r2SCAN+rVV10//rev-vdW-DF2 gives the decomposition of surface-bound CH2N to surface-bound CH2 and nitrogen adatom on Ru(10-11) (remark: not checked against measurements) an energy change of the surface reaction, each species adsorbed on its own of -0.62 eV. RPBE//rev-vdW-DF2 predicts that the reaction NH3* + F* → NH2* + HF* on Si-terminated tetragonal MoSi2(112) (remark: not checked against measurements) has an energy change of the surface reaction, each species adsorbed on its own of 1.33 eV. rev-vdW-DF2//r2SCAN+rVV10 predicts that the reaction Si-H* + TiI4 → Si-TiI3* + HI on 2×1-reconstructed Si(100) with both atoms of each dimer terminated by one H apiece (1.18 nm² supercell) (remark: not checked against measurements) has an E(adsorbed products) − E(separated reactants) of 0.74 eV, an E(separated products) − E(separated reactants) of 1.01 eV and an energy of desorption of the volatile product of 0.27 eV. RPBE//rev-vdW-DF2 gives the reaction cyclo[C(CHCH2)CHCH(O)CHCHCH]* → cyclo[C(CCH2)CHCH(O)CHCHCH]* + H* on Mo(111) (remark: not checked against measurements) an energy change of the surface reaction, each species adsorbed on its own of 0.06 eV. ωB97M-V//r2SCAN+rVV10 predicts that the reaction [C4H7O2]* + Hf(NMe2)4 → NMe2* + [C4H7O2]Hf(NMe2)3 (Hf(NMe2)4 = tetrakis(dimethylamido)hafnium) at a full inhibitor layer of butanoic acid (bound by nPrCOOH + OH* → C4H7O2* + H2O; 3.4 per nm²), less one molecule per cell, on amorphous SiO2 surface with an OH density of 4.1 nm⁻² (1.45 nm² supercell) (remark: not checked against measurements; one patch of a glass that a learned potential made; the by-product is still bonded; the slab has a lower form) has a reaction energy to the intermediate prior to byproduct loss, referenced to infinitely separated reactants of -0.69 eV. r2SCAN+rVV10//rev-vdW-DF2 predicts that SiH3SiH* → SiH3* + SiH* over the Si-terminated (011) facet of RhSi (MnP-type structure, b < a < c) (remark: not checked against measurements) has an energy change of the surface reaction, each species adsorbed on its own of -0.44 eV. r2SCAN+rVV10//rev-vdW-DF2 gives the reaction Rh(EtCp)(chd)* + O* → Rh(cyclo[C(CHCH3)CHCHCHCH])(chd)* + OH* on Rh(111) (chd: 1,3-cyclohexadiene) (remark: this method puts whole depositions too far uphill; the slab's lower magnetic state isn't used) an energy change of the surface reaction, each species adsorbed on its own of -2.14 eV. r2SCAN+rVV10 gives the reaction [C2H3O2]* + Mo(C6H6)2 → [C2H3O2]Mo(C6H6)* + C6H6 at a full inhibitor layer of acetic acid (bound by AcOH + OH* → C2H3O2* + H2O; 5.4 per nm²) on amorphous Al2O3 surface with an OH density of 7.2 nm⁻² (1.11 nm² supercell) (remark: not checked against measurements; a structure isn't fully relaxed; one patch of a glass that a learned potential made; the reference layer relaxed to a lower form; the slab has a lower form) an E(separated products) − E(separated reactants) of 1.33 eV.